A (001)-oriented surface of BiSnGa (I4mm) was studied in RPBE, where its surface energy equals 0.2 J/m2.